At the hybrid DFT (HSE06) level, Ga substituting for Hf next to Al substituting for Zr in ordered Hf0.5Zr0.5O2 in Pc (atomically ordered alloy) (remark: some electrons of Al_Zr–Ga_Hf(-4) may be the host's own; the host may rearrange around Al_Zr–Ga_Hf(-4)) shows a transition level above valence band (-2/-4) of 5.40 eV and a transition level below conduction band (-2/-4) of 0.18 eV.